Computed values

crystal & space group & case & functional & out-of-plane strain ε_⊥ for the (0001) orientation [%] \\
\hline
Pb2CaI6 & P3m1 & +0.75% biaxial strain in the (0001) plane & PBE+D3(BJ) & -0.683 \\